According to rev-vdW-DF2, the reaction W(CO)6* + O* → W(CO)5* + CO2* on W(110) (remark: DFT didn't follow the whole path) has a W–C distance in the transition state, breaking bond of 2.04 angstrom, a length of the forming C-O bond in the transition state of 2.79 angstrom, an imaginary frequency of the transition state (magnitude, rigid slab) of 40 1/cm, a net adsorbate charge at the transition state from Bader analysis of -1.37 e and a ZPE(TS) − ZPE(reactant state) of -0.03 eV.